compound, case, theory, remark, result
amorphous phase of In-Ga-Zn-O with 1:4:1 cation stoichiometry, "O atom (bonded to 2 In and 1 Ga; to 1 In, 1 Ga and 1 Zn without the defect; 1.93 Å from the defect) at an O vacancy (charge +2; the missing O was bonded to 1 In and 2 Ga; nearest metals In at 1.8 Å, Ga at 2.2 Å, Ga at 2.5 Å, In at 3.2 Å and Ga at 3.5 Å)", HSE06 on r2SCAN geometries, such values missed their lab check; a learned potential made the glass; includes a lasting rearrangement of the glass, ¹⁷O quadrupolar coupling constant C_Q 7.17 MHz
amorphous gallium zinc oxide with an atomic Ga:Zn ratio of 1:1, "O atom (bonded to 1 Ga and 2 Zn; to 1 Ga and 3 Zn without the defect; 3.89 Å from the defect) at interstitial H (charge -1; as a hydroxyl; nearest metals Zn at 2.4 Å, Zn at 2.5 Å, Ga at 2.6 Å, Ga at 2.7 Å and Zn at 2.7 Å)", HSE06 on r2SCAN geometries, such values missed their lab check; a learned potential made the glass; metals trap two of the electrons; includes a lasting rearrangement of the glass, ¹⁷O quadrupolar coupling constant C_Q 4.56 MHz
glassy Ga2O3, "O atom (bonded to 3 Ga; 2.92 Å from the defect) at an O vacancy with one H 2.1 Å away (charge -1; as H on metal; the missing O was bonded to 3 Ga; the metals nearest to the vacant site are Ga at 1.4 Å, Ga at 1.6 Å, Ga at 2.2 Å, Ga at 3.2 Å and Ga at 3.6 Å)", HSE06 on r2SCAN geometries, such values missed their lab check; a learned potential made the glass; metals trap two of the electrons, ¹⁷O quadrupolar coupling constant C_Q 6.40 MHz
amorphous In-Ga oxide (In:Ga = 1:2), "O atom (bonded to 2 In and 1 Ga at 1.78 to 2.22 Å), defect-free, quenched sample 8", r2SCAN meta-GGA, such values missed their lab check; a learned potential made the glass, ¹⁷O quadrupolar coupling constant C_Q 5.71 MHz; quadrupole asymmetry parameter η 0.29
amorphous indium zinc oxide with an atomic In:Zn ratio of 1:1, "O atom (bonded to 2 In and 2 Zn at 1.89 to 2.58 Å), sample 7, generated by quenching, no defect introduced", HSE06 on r2SCAN geometries, "such values missed their lab check; a learned potential made the glass; the sign means little, as η is near 1", ¹⁷O quadrupolar coupling constant C_Q -2.33 MHz
amorphous gallium zinc oxide with an atomic Ga:Zn ratio of 5:1, "O atom (bonded to 3 Ga; 3.92 Å from the defect) at an O vacancy (charge +2; the missing O was bonded to 3 Ga; nearest metals Ga at 1.9 Å, Ga at 2.6 Å, Ga at 2.8 Å, Ga at 3.0 Å and Ga at 3.0 Å)", HSE06 on r2SCAN geometries, such values missed their lab check; a learned potential made the glass; includes a lasting rearrangement of the glass, ¹⁷O quadrupolar coupling constant C_Q 5.18 MHz
amorphous indium gallium oxide with an atomic In:Ga ratio of 1:5, "O atom (bonded to 3 Ga at 1.86 to 1.97 Å), sample 8, generated by quenching, no defect introduced", HSE06 on r2SCAN geometries, such values missed their lab check; a learned potential made the glass, ¹⁷O quadrupolar coupling constant C_Q 5.66 MHz
amorphous indium zinc oxide with an atomic In:Zn ratio of 2:1, "O atom (bonded to 2 In and 2 Zn; 2.72 Å from the defect) at interstitial H (charge -1; as H on metal; nearest metals Zn at 1.7 Å, In at 1.9 Å, In at 2.7 Å, In at 3.1 Å and In at 3.2 Å)", HSE06 on r2SCAN geometries, such values missed their lab check; a learned potential made the glass; usually not the lowest form at this charge, ¹⁷O quadrupolar coupling constant C_Q -3.07 MHz